crystal; symmetry; case; theory; remark; result; measured
monoclinic NaOH; -; +2% equibiaxial strain in (001), other strain components zero; DFT (PBE); -; calculated min. direct gap 2.793 eV; -
zinc-blende Si0.5Ge0.5; F-43m; -; PBE0; -; calculated energy band gap 1.81 eV; Si0.5Ge0.5 (alloy, amorphous): optical gap = 1.43 eV (film, hydrogenated a-Si,Ge:H, about 50 at.% Ge, magnetron sputtered, Tauc plot)
TiSn2S3Se3; Cm; -; rev-vdW-DF2; -; volume per atom 23.6 Å3/atom; -
Sr2HfSnO6; C2/m; at 3 GPa; MACE-MPA-0 (machine-learned potential); -; volume per atom 13.5 Å3/atom; -
Cu2ZnTiS4; Pmn2_1; -; DFT (PBEsol); doubtful; electron band mass 1.70 mₑ; -
InB7N8; Cm; -; PBE+D3(BJ); -; volume per atom 11.3 Å3/atom; -
ZrSn2PtS8; C2/m; -; r2SCAN meta-GGA; -; "cell parameter a 12.51 Å; unit-cell parameter b 7.392 Å; c 7.130 Å; theoretical density 4.716 g/cm3; mean nearest-neighbor separation 2.474 Å; conventional unit cell angle β 123.5 deg"; -
CoRuSi2; Pmm2; with the lattice vectors of CoNiSi2; DFT (PBE); -; magnetic moment per atom 0.12 Bohr magnetons per atom; -
CoAg; P63/mmc; spins ferromagnetic; DFT (PBEsol); -; magnetic moment per atom 0.86 Bohr magnetons per atom; -
ScAl3O6; P-3m1; at a pressure of 4 GPa; HSE06 hybrid DFT; -; calculated energy band gap 6.02 eV; -
Hf2Ti3NbN6; C2/m; (001)-plane biaxial strain: +2%; r2SCAN meta-GGA; -; volume per atom 10.8 Å3/atom; -
wurtzite ZnSe; -; +2.4% equibiaxial strain in (10-10), other strain components zero; HSE06@PBE; -; calculated min. direct gap 1.849 eV; unstrained ZnSe (wurtzite, P63mc): band gap = 2.8 eV (0 K, direct)
WIr3O8; C2/m; (100)-plane biaxial strain: -1.5%; DFT (PBEsol); -; "cell parameter a 9.358 Å; unit-cell parameter b 6.177 Å; c 4.450 Å; theoretical density 11.47 g/cm3; mean nearest-neighbor separation 1.957 Å; distance from oxygen to the closest atom in its first coordination shell 1.944 Å"; -
LiCuO2; Cmcm; -; DFT (PBEsol); -; heat of formation -1.10 eV atom⁻¹; -
NiMo; P2/m; with the lattice vectors of NiFe; DFT (PBEsol); -; average DOS within approximately ±0.2 eV of the Fermi level 0.687 states/eV per atom; -
ordered Hf0.5Ti0.5O2; R-3m; -; optB88-vdW; -; volume per atom 10.0 Å3/atom; -